DFT results

Ag3VO4 (No. 15) ((001) in-plane biaxial strain of -1.5%) was studied in r2SCAN meta-GGA, where its longest distance from O to its first shell of neighbours equals 1.734 Å and its strain normal to the (001) plane equals 1.727 %.

ordered Sn0.5Ge0.5N (No. 46) was studied in RPBE+D3 (remark: doubtful: the differences between the cells may be largely numerical noise or rounding), where its electron effective mass equals 0.27 electron masses.

MnFeNi2 (Pmmm) (+1.6% biaxial strain in the (001) plane) was studied in SevenNet-0 (machine-learned potential) (remark: not the ground state), where its energy relative to the unstrained cell equals 4.408 meV/atom and its mean in-plane stress, positive in tension equals 3.720 GPa.

NbP (No. 109) ((100) in-plane biaxial strain of -1.6%) was studied in DFT (PBEsol), where its volume equals 15 Å³ per atom.